According to r2SCAN shifted to the HSE06 gap, RbK2PtO4 (I-4m2) has a long-wavelength limit of the optical refractive index n_∞ of 2.11, a high-frequency dielectric constant ε_∞ of 4.46, a 589 nm refractive index of 2.52, a birefringence Δn at long wavelengths of 0.635, a birefringence Δn at 589 nm of 0.912 and an E_onset (direct absorption, α = 1/μm) of 2.08 eV.
At the r2SCAN+U+rVV10 shifted to the HSE06 gap level, NaCo2(SO3)2(OH)·H2O (#2) shows a long-wavelength limit of the optical refractive index n_∞ of 1.71, a high-frequency dielectric constant ε_∞ of 2.91, a 589 nm refractive index of 1.73, a birefringence Δn at long wavelengths of 0.096, a birefringence Δn at 589 nm of 0.101 and an Abbe's number of 47.
At the r2SCAN+U shifted to the HSE06 gap level, CrBa2SbO6 (#225) shows a long-wavelength limit of the optical refractive index n_∞ of 2.04, a high-frequency dielectric constant ε_∞ of 4.18, a 589 nm refractive index of 2.09, an Abbe's number of 33, an E_onset (direct absorption, α = 1/μm) of 4.23 eV and a calculated blueshift of the absorption onset from the bandgap of 1.30 eV.
At the r2SCAN shifted to the HSE06 gap level, K3ScB2O6 (#164) shows a long-wavelength limit of the optical refractive index n_∞ of 1.65, a high-frequency dielectric constant ε_∞ of 2.72, a 589 nm refractive index of 1.67, a birefringence Δn at long wavelengths of 0.049, a birefringence Δn at 589 nm of 0.052 and an Abbe's number of 49.
According to r2SCAN shifted to the HSE06 gap, InScSr2S5 (#36) has a long-wavelength limit of the optical refractive index n_∞ of 2.34, a high-frequency dielectric constant ε_∞ of 5.49, a 589 nm refractive index of 2.47, a birefringence Δn at long wavelengths of 0.026, a birefringence Δn at 589 nm of 0.041 and an Abbe's number of 13.
According to r2SCAN shifted to the HSE06 gap, MgCuCeS3 (#11) has a long-wavelength limit of the optical refractive index n_∞ of 2.55, a high-frequency dielectric constant ε_∞ of 6.51, a 589 nm refractive index of 2.44, a birefringence Δn at long wavelengths of 0.235, a birefringence Δn at 589 nm of 0.561 and an E_onset (direct absorption, α = 1/μm) of 1.67 eV.
According to r2SCAN shifted to the HSE06 gap, Ag8SiSe6 argyrodite (#31) has a long-wavelength limit of the optical refractive index n_∞ of 2.96, a high-frequency dielectric constant ε_∞ of 8.74, a 589 nm refractive index of 3.12, a birefringence Δn at long wavelengths of 0.054, a birefringence Δn at 589 nm of 0.073 and an E_onset (direct absorption, α = 1/μm) of 1.05 eV.
According to r2SCAN shifted to the HSE06 gap, RbLiPa2S5 (I4/mcm) has a long-wavelength limit of the optical refractive index n_∞ of 3.36, a high-frequency dielectric constant ε_∞ of 11.3, a 589 nm refractive index of 2.06, a birefringence Δn at long wavelengths of 1.327, a birefringence Δn at 589 nm of 0.680 and an E_onset (direct absorption, α = 1/μm) of 0.84 eV.
At the r2SCAN shifted to the HSE06 gap level, HgMgK2F6 (#225) shows a long-wavelength limit of the optical refractive index n_∞ of 1.48, a high-frequency dielectric constant ε_∞ of 2.19, a 589 nm refractive index of 1.49, an Abbe's number of 67, an E_onset (direct absorption, α = 1/μm) of 6.08 eV and a calculated blueshift of the absorption onset from the bandgap of 0.93 eV.
According to r2SCAN+rVV10 shifted to the HSE06 gap, CeLiKS3 (#11) has a long-wavelength limit of the optical refractive index n_∞ of 2.25, a high-frequency dielectric constant ε_∞ of 5.05, a 589 nm refractive index of 2.49, a birefringence Δn at long wavelengths of 0.260, a birefringence Δn at 589 nm of 0.415 and an E_onset (direct absorption, α = 1/μm) of 2.49 eV.
According to r2SCAN+rVV10 shifted to the HSE06 gap, CdAt2 (#164) has a long-wavelength limit of the optical refractive index n_∞ of 2.50, a high-frequency dielectric constant ε_∞ of 6.24, a 589 nm refractive index of 2.75, a birefringence Δn at long wavelengths of 0.020, a birefringence Δn at 589 nm of 0.011 and an E_onset (direct absorption, α = 1/μm) of 2.38 eV.
At the r2SCAN shifted to the HSE06 gap level, RuPbTeO6 (#149) shows a long-wavelength limit of the optical refractive index n_∞ of 2.34, a high-frequency dielectric constant ε_∞ of 5.49, a 589 nm refractive index of 2.68, a birefringence Δn at long wavelengths of 0.222, a birefringence Δn at 589 nm of 0.561 and an E_onset (direct absorption, α = 1/μm) of 2.00 eV.
At the r2SCAN+rVV10 shifted to the HSE06 gap level, TmTbS2Cl2 (#25) shows a long-wavelength limit of the optical refractive index n_∞ of 2.09, a high-frequency dielectric constant ε_∞ of 4.38, a 589 nm refractive index of 2.17, a birefringence Δn at long wavelengths of 0.175, a birefringence Δn at 589 nm of 0.219 and an Abbe's number of 20.
According to r2SCAN+U shifted to the HSE06 gap, Ni2CrV3P6O24 (#1) has a long-wavelength limit of the optical refractive index n_∞ of 1.98, a high-frequency dielectric constant ε_∞ of 3.94, a 589 nm refractive index of 1.69, a birefringence Δn at long wavelengths of 0.181, a birefringence Δn at 589 nm of 0.253 and an E_onset (direct absorption, α = 1/μm) of 1.50 eV.
According to r2SCAN shifted to the HSE06 gap, Cr3Mg2YS8 (#166) has a long-wavelength limit of the optical refractive index n_∞ of 2.48, a high-frequency dielectric constant ε_∞ of 6.17, a 589 nm refractive index of 2.67, a birefringence Δn at long wavelengths of 0.064, a birefringence Δn at 589 nm of 0.090 and an E_onset (direct absorption, α = 1/μm) of 2.78 eV.
According to r2SCAN+rVV10 shifted to the HSE06 gap, Rb2Pt3S4 (Fmmm) has a long-wavelength limit of the optical refractive index n_∞ of 2.50, a high-frequency dielectric constant ε_∞ of 6.27, a 589 nm refractive index of 2.72, a birefringence Δn at long wavelengths of 0.133, a birefringence Δn at 589 nm of 0.074 and an E_onset (direct absorption, α = 1/μm) of 2.57 eV.
According to r2SCAN+rVV10 shifted to the HSE06 gap, VLi2NaSe4 (#121) has a long-wavelength limit of the optical refractive index n_∞ of 2.49, a high-frequency dielectric constant ε_∞ of 6.21, a 589 nm refractive index of 3.21, a birefringence Δn at long wavelengths of 0.010, a birefringence Δn at 589 nm of 0.178 and an E_onset (direct absorption, α = 1/μm) of 2.18 eV.
According to r2SCAN+rVV10 shifted to the HSE06 gap, TlNaO (#59) has a long-wavelength limit of the optical refractive index n_∞ of 2.64, a high-frequency dielectric constant ε_∞ of 6.96, a 589 nm refractive index of 3.54, a birefringence Δn at long wavelengths of 0.206, a birefringence Δn at 589 nm of 1.147 and an E_onset (direct absorption, α = 1/μm) of 1.91 eV.
At the r2SCAN+rVV10 shifted to the HSE06 gap level, PuHIBr (R3m) shows a long-wavelength limit of the optical refractive index n_∞ of 2.11, a high-frequency dielectric constant ε_∞ of 4.43, a 589 nm refractive index of 2.17, a birefringence Δn at long wavelengths of 0.085, a birefringence Δn at 589 nm of 0.133 and an Abbe's number of 18.
According to r2SCAN+U shifted to the HSE06 gap, MnH2P2O7 (#15) has a long-wavelength limit of the optical refractive index n_∞ of 1.60, a high-frequency dielectric constant ε_∞ of 2.57, a 589 nm refractive index of 1.62, a birefringence Δn at long wavelengths of 0.071, a birefringence Δn at 589 nm of 0.073 and an Abbe's number of 76.
At the r2SCAN+U shifted to the HSE06 gap level, NbFeLi4O6 (#5) shows a long-wavelength limit of the optical refractive index n_∞ of 2.03, a high-frequency dielectric constant ε_∞ of 4.13, a 589 nm refractive index of 2.09, a birefringence Δn at long wavelengths of 0.105, a birefringence Δn at 589 nm of 0.121 and an Abbe's number of 24.
At the r2SCAN+U shifted to the HSE06 gap level, Cr(SO4)2 (P1) shows a long-wavelength limit of the optical refractive index n_∞ of 3.04, a high-frequency dielectric constant ε_∞ of 9.24, a 589 nm refractive index of 1.30, a birefringence Δn at long wavelengths of 0.432, a birefringence Δn at 589 nm of 0.475 and an E_onset (direct absorption, α = 1/μm) of 0.63 eV.
Measurements on NaBa2Nb5O15 (Cmm2) find a size of the birefringence of 0.1 (approximate, negative biaxial). Measurements on NaBa2Nb5O15 (phase not stated) find a refractive index of 2.26 (single crystal). According to r2SCAN shifted to the HSE06 gap, NaBa2Nb5O15 (P4bm) has a long-wavelength limit of the optical refractive index n_∞ of 2.15, a high-frequency dielectric constant ε_∞ of 4.63, a 589 nm refractive index of 2.22, a birefringence Δn at long wavelengths of 0.031, a birefringence Δn at 589 nm of 0.045 and an Abbe's number of 23.
According to r2SCAN+rVV10 shifted to the HSE06 gap, C26H32Cl4N4O2Pt (#2) has a long-wavelength limit of the optical refractive index n_∞ of 1.79, a high-frequency dielectric constant ε_∞ of 3.20, a 589 nm refractive index of 1.84, a birefringence Δn at long wavelengths of 0.222, a birefringence Δn at 589 nm of 0.252 and an E_onset (direct absorption, α = 1/μm) of 3.15 eV.